DFT results

When the reaction Si-H + H2 → Si-H + H2 of one molecule with one Si-H bond in a-SiCN:H with 39 at.% H (modeled as Si36N22C28H54) (at one 1.49 Å bond picked for a low transition state, with the attacked Si bonded to 1 H, 2 N and 1 C, and the leaving H to 1 Si, before the molecule comes) is calculated with r²SCAN+rVV10 (remark: the glass is a bond-switching model), the Bader charge on the attacked Si atom is 2.89 e and the net atomic charge of the leaving H from Bader analysis is -0.69 e.
We ran r²SCAN+rVV10 on the reaction Si-CH3 + HCl → Si-Cl + CH4 of one molecule with one Si-CH3 bond in amorphous organosilicate dielectric (SiCOH) averaging 0.67 methyl groups per silicon atom (simulated as Si27C18O45H54) (one reaction site chosen for a low transition state (1.83 Å bond, attacked Si with 3 O and 1 C nearest neighbors, leaving C with 3 H and 1 Si at 111°, 111° and 111° to the bond), evaluated in the pre-reaction complex) (remark: the glass is a bond-switching model) and found that its Bader charge on the attacked Si atom is 3.14 e, its net atomic charge of the leaving C from Bader analysis is -0.79 e, its net atomic charge of the molecule's Cl from Bader analysis is -0.35 e and its net atomic charge of the transferred H from Bader analysis is 0.34 e.
We ran r²SCAN+rVV10 on the reaction Si-O + HCl → Si-Cl + H-O of one molecule with one Si-O bond in Si32C16O48H32 model of organosilicate glass (SiCOH) in which one bridge in four is CH2 (at the saddle point, single site chosen for low TS energy (bond length 1.63 Å, attacked Si bound to 3 O and 1 C, leaving O bound to 2 Si at 130° to the reacting bond)) (remark: the glass is a bond-switching model; the attacked bond doesn't fully break) and found that its Bader charge on the attacked Si atom is 3.07 e, its net atomic charge of the leaving O from Bader analysis is -1.55 e, its net atomic charge of the molecule's Cl from Bader analysis is -0.72 e and its net atomic charge of the transferred H from Bader analysis is 0.65 e.
When the reaction Si-N + H2O → Si-OH + H-N of one molecule with one Si-N bond in amorphous Hf2Si2O5N2 (at one 1.69 Å bond picked for a low transition state, with the attacked Si bonded to 3 O and 1 N, and the leaving N to 1 Si and 3 Hf at angles of 95°, 97° and 138° to the bond, with the molecule beside it, before it reacts) is calculated with r²SCAN+rVV10 (remark: a learned potential made the glass; other bonds change too), the Bader charge on the attacked Si atom is 3.18 e, the net atomic charge of the leaving N from Bader analysis is -1.96 e, the net atomic charge of the molecule's O from Bader analysis is -1.32 e and the net atomic charge of the transferred H from Bader analysis is 0.66 e.
When the reaction Si-H + NH3 → Si-NH2 + H2 of one molecule with one Si-H bond in a-SiCN:H with 21 at.% H (modeled as Si46N32C26H28) (at one 1.49 Å bond picked for a low transition state, with the attacked Si bonded to 1 H and 3 C, and the leaving H to 1 Si, at the transition state) is calculated with r²SCAN+rVV10 (remark: the glass is a bond-switching model; other bonds change too; the highest of 2 saddles), the Bader charge on the attacked Si atom is 2.78 e, the net atomic charge of the leaving H from Bader analysis is -0.69 e, the net atomic charge of the molecule's N from Bader analysis is -1.44 e and the net atomic charge of the transferred H from Bader analysis is 0.45 e.
We ran r²SCAN+rVV10 on the reaction Si-H + H2O → Si-OH + H2 of one molecule with one Si-H bond in amorphous Si:H at 10 at.% H concentration (cell composition H12Si108) (at one 1.49 Å bond picked as typical, with the attacked Si bonded to H at 1.49, H at 1.49, Si at 2.30 and Si at 2.30 Å, and the leaving H to 1 Si, at the transition state) (remark: a learned potential made the glass) and found that its Bader charge on the attacked Si atom is 1.69 e, its net atomic charge of the leaving H from Bader analysis is -0.56 e, its net atomic charge of the molecule's O from Bader analysis is -1.38 e and its net atomic charge of the transferred H from Bader analysis is 0.50 e.
When the reaction Si-CH3 + HCl → Si-Cl + CH4 of one molecule with one Si-CH3 bond in OSG (SiCOH) with one methyl group per three Si atoms (modeled as Si30C10O55H30) (one representative 1.84 Å Si–C bond, first shell of attacked Si: 3 O + 1 C, of leaving C: 3 H + 1 Si at 107°, 113° and 114° from the bond, values for the reacted structure) is calculated with r²SCAN+rVV10 (remark: the glass is a bond-switching model), the Bader charge on the attacked Si atom is 3.20 e and the net atomic charge of the molecule's Cl from Bader analysis is -0.76 e.
When the reaction Si-O + HF → Si-F + H-O of one molecule with one Si-O bond in FSG (SiOF) with 7 at.% F (modeled as Si36F8O68) (one 1.63 Å bond taken as typical, in a 130° Si–O–Si linkage with 4 O on the attacked Si and 2 Si on the leaving-group O, once the product has formed) is calculated with r²SCAN+rVV10 (remark: the glass is a bond-switching model), the Bader charge on the attacked Si atom is 3.27 e, the net atomic charge of the leaving O from Bader analysis is -1.46 e, the net atomic charge of the molecule's F from Bader analysis is -0.86 e and the net atomic charge of the transferred H from Bader analysis is 0.66 e.
We ran r²SCAN+rVV10 on the reaction Si-O + HBr → Si-Br + H-O of one molecule with one Si-O bond in P-doped silica glass (PSG, atomic P/Si = 1/8, Si32P4O74 supercell) (transition state for one 1.63 Å Si–O bond chosen for a low TS energy, attacked Si bonded to 4 O, leaving O bonded to 2 Si with a bond angle of 126°) (remark: the glass is a bond-switching model; the attacked bond doesn't fully break) and found that its Bader charge on the attacked Si atom is 3.22 e, its net atomic charge of the leaving O from Bader analysis is -1.55 e, its net atomic charge of the molecule's Br from Bader analysis is -0.63 e and its net atomic charge of the transferred H from Bader analysis is 0.61 e.
We ran r²SCAN+rVV10 on the reaction Si-H + H2 → Si-H + H2 of one molecule with one Si-H bond in hydrogenated amorphous silicon carbide (SiC:H) with 42% H (modelled as Si40C44H60) (at one 1.48 Å bond picked as typical, with the attacked Si bonded to H at 1.48, C at 1.84, C at 1.88 and C at 1.95 Å, and the leaving H to 1 Si, before the molecule comes) (remark: the glass is a bond-switching model) and found that its Bader charge on the attacked Si atom is 2.71 e and its net atomic charge of the leaving H from Bader analysis is -0.67 e.
When the reaction Si-O + HCl → Si-Cl + H-O of one molecule with one Si-O bond in amorphous SiO2 with one OH group to six Si (modelled as Si36O75H6) (at one 1.61 Å bond picked for a low product, with the attacked Si bonded to 4 O, and the leaving O to 2 Si at an angle of 141° to the bond, with the molecule beside it, before it reacts) is calculated with r²SCAN+rVV10 (remark: the glass is a bond-switching model), the Bader charge on the attacked Si atom is 3.26 e, the net atomic charge of the leaving O from Bader analysis is -1.64 e, the net atomic charge of the molecule's Cl from Bader analysis is -0.30 e and the net atomic charge of the transferred H from Bader analysis is 0.30 e.
When the reaction Si-O + H2 → Si-H + H-O of one molecule with one Si-O bond in a-SiOCN (11 at.% H, Si40O40N18C10H14 supercell) (reactant complex, for one Si–O bond (1.67 Å, Si–O–Si angle 158°) chosen for a low-lying TS, with 3 O and 1 C around the attacked Si and 2 Si around the leaving O) is calculated with r²SCAN+rVV10 (remark: the glass is a bond-switching model), the Bader charge on the attacked Si atom is 3.13 e, the net atomic charge of the leaving O from Bader analysis is -1.64 e, the Bader charge of the molecule's attacking hydrogen is -0.03 e and the net atomic charge of the transferred H from Bader analysis is 0.03 e.
We ran r²SCAN+rVV10 on the reaction Si-O + H2 → Si-H + H-O of one molecule with one Si-O bond in amorphous SiO2 (at one 1.65 Å bond picked for a low transition state, with the attacked Si bonded to 4 O, and the leaving O to 2 Si at an angle of 157° to the bond, at the transition state) (remark: a learned potential made the glass) and found that its Bader charge on the attacked Si atom is 3.21 e, its net atomic charge of the leaving O from Bader analysis is -1.52 e, its Bader charge of the molecule's attacking hydrogen is -0.48 e and its net atomic charge of the transferred H from Bader analysis is 0.42 e.
When the reaction Si-C + NH3 → Si-NH2 + H-C of one molecule with one Si-C bond in hydrogen-free a-SiOC containing 9 at.% carbon (Si42C10O64 cell) (at one 2.05 Å bond picked for a low transition state, with the attacked Si bonded to 2 O and 2 C, and the leaving C to 4 Si at angles of 100°, 101° and 113° to the bond, before the molecule comes) is calculated with r²SCAN+rVV10 (remark: the glass is a bond-switching model), the Bader charge on the attacked Si atom is 2.95 e and the net atomic charge of the leaving C from Bader analysis is -2.66 e.
When the reaction Si-H + NH3 → Si-NH2 + H2 of one molecule with one Si-H bond in hydrogenated amorphous silicon nitride (SiN:H) with 20% H (modelled as Si44N62H26) (at one 1.49 Å bond picked for a low product, with the attacked Si bonded to 1 H and 3 N, and the leaving H to 1 Si, at the transition state) is calculated with r²SCAN+rVV10 (remark: the glass is a bond-switching model), the Bader charge on the attacked Si atom is 3.05 e, the net atomic charge of the leaving H from Bader analysis is -0.48 e, the net atomic charge of the molecule's N from Bader analysis is -1.49 e and the net atomic charge of the transferred H from Bader analysis is 0.35 e.
We ran r²SCAN+rVV10 on the reaction Si-C + H2O → Si-OH + H-C of one molecule with one Si-C bond in amorphous SiBCN with 8% H (modelled as Si28B24N54C8H10) (at one 2.01 Å bond picked as typical, with the attacked Si bonded to 2 N and 2 C, and the leaving C to 4 Si at angles of 91°, 115° and 117° to the bond, with the molecule beside it, before it reacts) (remark: the glass is a bond-switching model) and found that its Bader charge on the attacked Si atom is 2.95 e, its net atomic charge of the leaving C from Bader analysis is -2.59 e, its net atomic charge of the molecule's O from Bader analysis is -1.45 e and its net atomic charge of the transferred H from Bader analysis is 0.62 e.